First-principles data

## Si-doped rocksalt ZnO with Si on 2.08% of cation sites and charge-compensating cation vacancies on 2.08%, stress-free, one quasi-random Zn46SiO48 cell
r²SCAN+rVV10 results
effective CN of Zn: 5.9
average bond length lav of Zn: 2.121 angstrom
effective CN of Si: 6.0
average bond length lav of Si: 1.820 angstrom
effective CN of O: 5.7
average bond length lav of O: 2.108 angstrom

## layered hexagonal (held flat) Zn0.67Mg0.33O with S on 4.17% of the anion sites, stress-free, one quasi-random Zn32Mg16O46S2 cell
r²SCAN+rVV10 results
effective CN of Zn: 4.3
average bond length lav of Zn: 2.035 angstrom
effective CN of Mg: 4.7
average bond length lav of Mg: 2.032 angstrom
effective CN of O: 4.5
average bond length lav of O: 2.030 angstrom

## Zn0.67Mg0.33O:In with compensating cation vacancies, layered hexagonal with the layers fixed flat, cation-site fractions 12.5% In and 6.25% vacant, stress-free, one quasi-random Zn23Mg16In6O48 cell
r²SCAN+rVV10 results
effective CN of Zn: 4.5
average bond length lav of Zn: 2.033 angstrom
effective CN of Mg: 4.6
average bond length lav of Mg: 2.026 angstrom
effective CN of In: 4.7
average bond length lav of In: 2.102 angstrom

## rock salt Zn0.67Mg0.33O with Li on 8.33% of the cation sites and compensating vacancies on 4.17% of the O sites, stress-free, one quasi-random Zn28Mg16Li4O46 cell
r²SCAN+rVV10 results
effective CN of Zn: 5.5
average bond length lav of Zn: 2.095 angstrom
effective CN of Mg: 5.9
average bond length lav of Mg: 2.101 angstrom
effective CN of Li: 5.2
average bond length lav of Li: 2.105 angstrom